Calculated properties

Crystal; Space group; Case; Theory; Remark; Result
monoclinic GeSi2N4; Pm; C_N defect (site 4 of 8), 6.25% C doping; PBE; -; "net spin moment of the cell 1 μB; largest spin moment on one atom 0.700 μB"
orthorhombic MgCoGeO4; Imma; neutral Vac_O defect (next to 1 Co, 1 Ge and 2 Mg), 28-site supercell; r2SCAN; -; "net spin moment of the cell 0.000 μB; largest spin moment on one atom 2.429 μB"
tetragonal Na3Cl2Br; I4/mmm; neutral Vac_Cl defect, 30-site supercell; WC; -; "net spin moment of the cell 1 μB; largest spin moment on one atom 0.018 μB"
trigonal ordered AlSe0.75S0.25; P3m1; Ge_Al defect (site 3 of 4), sublattice concentration 1/16; HSEsol; doubtful; "net spin moment of the cell 0.500 μB; largest spin moment on one atom 0.014 μB"
stishovite (SiO2); P42/mnm; Sb substituting for Si, 1 in 8; LDA; doubtful; "net spin moment of the cell 0.320 μB; largest spin moment on one atom 0.103 μB"
rhombohedral bismuth iron oxide; -; neutral Fe_Bi defect, 30-site supercell; PBEsol; -; "net spin moment of the cell 4.995 μB; largest spin moment on one atom 3.838 μB"
trigonal Cs4PdPtC4 (cesium palladium platinum carbide); P-3m1; Ba_Cs defect (15-fold site), 25% Ba doping; HSE06; doubtful; net spin moment of the cell 0.994 μB
trigonal ordered InSe0.75S0.25; P3m1; Pb_In defect (site 4 of 4), +1% equibiaxial strain parallel to (0001), Pb doping level 6.25%; LDA; doubtful: the moment doesn't fit the electron count, so bands are partly filled on this k-mesh; "net spin moment of the cell 0.585 μB; largest spin moment on one atom 0.160 μB"
monoclinic ordered Hf1.5Zr1.5N2O3; Cm; neutral Vac_Zr defect (site 3 of 3), 32-site supercell; PBE; -; "net spin moment of the cell 4 μB; largest spin moment on one atom 0.941 μB"
3C-carborundum; F-43m; Ga_Si defect, sublattice concentration 1/27; r2SCAN; doubtful: the moment doesn't fit the electron count, so bands are partly filled on this k-mesh; "net spin moment of the cell 0.778 μB; largest spin moment on one atom 0.055 μB"
orthorhombic NaO4Cl; Cmcm; neutral Na vacancy, 36-atom cell; PBEsol; -; "net spin moment of the cell 1 μB; largest spin moment on one atom 0.066 μB"
ScAl5N6; Cm; neutral N vacancy (site 2 of 6), 36-atom cell; PBE; -; "net spin moment of the cell 1 μB; largest spin moment on one atom 0.238 μB"
trigonal InGaAlAs3 (indium gallium aluminum arsenide); P3m1; neutral As_Ga defect, 24-site supercell; PBE; doubtful; "net spin moment of the cell 0.193 μB; largest spin moment on one atom 0.019 μB"
CsCdBr3; P63/mmc; Ag substituting for Cd, 1 in 6; PBEsol; doubtful; net spin moment of the cell 0.999 μB
rhombohedral ordered In0.6Ga0.2Al0.2P; R3m; Pb_In defect (site 3 of 3), 11.1% Pb doping; PBE; doubtful; "net spin moment of the cell 0.001 μB; largest spin moment on one atom 0.000 μB"
InGaZnO4; R3m; Cd substituting for Ga, 1 in 4; PBE; -; "net spin moment of the cell 0.987 μB; largest spin moment on one atom 0.204 μB"